PBEsol predicts that Sc on the Ir site (Sc_Ir) in B2 IrAl (1/16 substitution) has a DOS within ~0.4 eV of EF of 0.427 states/eV per atom.
MACE-MPA-0 (machine-learned potential) gives Ta on the Sr site (Ta_Sr) in rhombohedral SrCa₂Pt₉ (R3̄m, rhombohedral) (1/4 substitution) a ΔE_sub of 2.27 eV.
PBEsol+DMFT predicts that Au on the Co site (Au_Co) in B2 CoSi (with 6.25% gold) has a max. long-lived d moment (PM state) of 0.258 Bohr magnetons and an instantaneous d-shell moment (maximum over sites) of 1.326 Bohr magnetons.
r2SCAN predicts that orthorhombic Ag₂SnS₂Te (Cmc2₁, orthorhombic) has a conduction-band effective mass of 0.09 m₀.
PBEsol gives SrRuIrSi2 (I-4m2) (remark: without LO-TO splitting) an ω_max(Γ) of 385 cm-1.
PBEsol gives a (1 0 1)-oriented tetragonal Sc₅Au₄In surface (P4/mmm, tetragonal) (13.2 Å thick) a surface energy γ of 1.54 J/m^2.
r2SCAN predicts that a neutral Cu vacancy in CuSeO4 (C2/c) (36-atom cell) (remark: doubtful) has a theoretical largest Eg near the Fermi energy of 1.506 eV.
PBEsol gives a slab model of the (101) surface of Ti₂Pd (~12 Å thick) a workfunction of 3.36 eV.
PBEsol predicts that a (101̄0)-oriented trigonal CdCo₂F₆ surface (P3̄1m, trigonal) (9.0 Å thick) has a net magnetic moment μ of 0.67 Bohr magnetons per atom.
HSE06 predicts that monoclinic Bi₃TeSe₃ (P2₁/m, monoclinic) has a theoretical band gap Eg of 0.00 eV.
HSE06 gives monoclinic AlIn₃AsSb₃ (Cm, monoclinic) (remark: doubtful: it includes the strain energy of another functional's geometry) an excess enthalpy over a mechanical mixture of I4̄2m In₄AsSb₃ and I4̄2m Al₄AsSb₃ of 2.382 meV per atom.
PET-OMat-S (machine-learned potential) gives a neutral Cu interstitial (Cuᵢ) in orthorhombic Mg₃ZnO₄ (Imm2, orthorhombic) (32-atom host supercell, chemical potentials taken from the elemental phases) a ΔEf of 4.88 eV.
HSE03 gives Hg on the Ga site (Hg_Ga) in rhombohedral Pt₃GaO₈ (R3̄m, rhombohedral) (1/4 substitution) a DOS within ~0.4 eV of EF of 0.476 states/eV per atom.
PET-MAD-S 1.6 (machine-learned potential) predicts that Ba2N2At (C2/c) has a V/N of 28.5 Å³/atom.
r2SCAN+SOC gives a (0 0 1)-oriented orthorhombic SnGe₂ surface (Cmcm, orthorhombic) (film thickness: 3.4 Å, termination: H) an IP of 4.38 eV.
r2SCAN gives a neutral missing Se atom (V_Se) in rhombohedral Y₈SbTe₄Se₃ (R3̄m, rhombohedral) (32-atom supercell) an average outward breathing displacement of the defect's nearest neighbours of -0.035 Å and a displacement d_max of the most displaced host atom of 0.068 Å.